r2SCAN gives ordered Zn₀.₅Cd₀.₅N₆ (space group P1, triclinic) (remark: doubtful: the cell and its end members may not have kept one structure) an excess enthalpy over a mechanical mixture of C2 ZnN₆ and C2 CdN₆ of 6.272 meV atom⁻¹.